[rev-vdW-DF2//r2SCAN+rVV10] clean (100) surface of TiN, reaction Ru(EtCp)2 → C14H17Ru* + H* (by C-H scission, on the surface's metal atoms; Ru(EtCp)2 = bis(ethylcyclopentadienyl)ruthenium) at a full inhibitor layer of isopropanol (bound by iPrOH → C3H7O* + ½ H2; 5.0 per nm²), less one molecule per cell,, 1.78 nm² cell (remark: not checked against measurements): apparent barrier (transition state vs. separated reactants) = 1.63 eV, ΔE‡ (from the adsorbed state) = 2.31 eV, transition-state energy difference between the inhibited and uninhibited surfaces (inhibited − uninhibited, each at its best site) = 1.15 eV, reaction energy before product desorption, relative to the separated reactants = 0.76 eV
[r2SCAN+rVV10] amorphous TiO₂ surface with an OH density of 4.1 nm⁻², reaction O-H* + MoO2Cl2 → O-MoO2Cl* + HCl at a full inhibitor layer of butanethiol (bound by BuSH + OH* → C4H9S* + H2O; 2.7 per nm²), 1.46 nm² cell (remark: not checked against measurements; an unconfirmed saddle; one patch of a glass that a learned potential made): apparent barrier (transition state vs. separated reactants) = -0.60 eV, ΔE‡ (from the adsorbed state) = 0.71 eV, transition-state energy difference between the inhibited and uninhibited surfaces (inhibited − uninhibited, each at its best site) = 0.27 eV
[HSE06-D3(BJ)//r2SCAN+rVV10] amorphous HfO₂ surface with an OH density of 6.7 nm⁻², reaction O-H* + Hf(NEtMe)4 → O-Hf(NEtMe)3* + HNEtMe (Hf(NEtMe)4 = tetrakis(ethylmethylamido)hafnium) at a full inhibitor layer of butanethiol (bound by BuSH + OH* → C4H9S* + H2O; 3.3 per nm²), less one molecule per cell,, 1.19 nm² cell (remark: not checked against measurements; one patch of a glass that a learned potential made): apparent barrier (transition state vs. separated reactants) = -1.03 eV, ΔE‡ (from the adsorbed state) = 0.22 eV, transition-state energy difference between the inhibited and uninhibited surfaces (inhibited − uninhibited, each at its best site) = 1.16 eV, reaction energy before product desorption, relative to the separated reactants = -1.71 eV, reaction energy from the separated reactants to the separated products = -1.57 eV
[HSE06-D3(BJ)//r2SCAN+rVV10] β-Si₃N₄(0001) (OH: 6.0 nm⁻², NH: 6.0 nm⁻²), etch step (*N)SiF3 + HF(g) + NH3(g) → *NH + NH3(g) + SiF4(g) (HF breaking the last Si-N back bond, with NH3 as the proton's relay; once the site has reacted with 2 HF), 1.50 nm² cell (remark: r2SCAN+rVV10 missed its lab check on barriers; the surface is metastable, as it has a lower form): E(TS) − E(separated reactants) = -0.15 eV, reverse barrier from an intermediate = 1.73 eV, overall Ea (max. rise from any state to a later one, incl. desorption) = 1.37 eV
[r2SCAN+rVV10] amorphous SiO₂ surface with an OH density of 4.1 nm⁻², reaction O-H* + HfCp2Cl2 → O-Hf(C5H5)Cl2* + CpH (HfCp2Cl2 = dichlorobis(cyclopentadienyl)hafnium) at a full inhibitor layer of (dimethylamino)trimethylsilane (bound by SiMe3(NMe2) + H* → SiC3H9* + C2H7N; 2.8 per nm²), 1.45 nm² cell (remark: not checked against measurements; a higher saddle may lie on the way; a spectator ligand has slipped on or left its metal; one patch of a glass that a learned potential made; the slab has a lower form): apparent barrier (transition state vs. separated reactants) = 3.33 eV, ΔE‡ (from the adsorbed state) = 3.96 eV, transition-state energy difference between the inhibited and uninhibited surfaces (inhibited − uninhibited, each at its best site) = 3.26 eV
[rev-vdW-DF2//r2SCAN+rVV10] bare Mo(110), reaction MoO2Cl2 → MoO2Cl2* (between the inhibitors) at a full inhibitor layer of trimethoxy(propyl)silane (bound by Si(nPr)(OMe)3 → SiC5H13O2* + CH2O* + ½ H2; 2.0 per nm²), 1.54 nm² cell (remark: not checked against measurements; the top may be a constrained point on the way into the layer): apparent barrier (transition state vs. separated reactants) = -0.75 eV
[optB88-vdW//r2SCAN+rVV10] clean Ru(0001), reaction Ru(EtCp)2 → C14H17Ru* + H* (by C-H scission; Ru(EtCp)2 = bis(ethylcyclopentadienyl)ruthenium) at a full inhibitor layer of butanethiol (bound by BuSH → C4H9S* + ½ H2; 5.7 per nm²), less one molecule per cell,, 1.57 nm² cell (remark: not checked against measurements; an unconfirmed saddle): apparent barrier (transition state vs. separated reactants) = 0.33 eV, ΔE‡ (from the adsorbed state) = 1.25 eV, transition-state energy difference between the inhibited and uninhibited surfaces (inhibited − uninhibited, each at its best site) = 2.00 eV
[RPBE//r2SCAN+rVV10] clean Cu(111), reaction Si2Cl6 → Si(SiCl3)Cl2* + Cl*, 0.88 nm² cell (remark: r2SCAN+rVV10 missed its lab check on barriers): apparent barrier (transition state vs. separated reactants) = 1.99 eV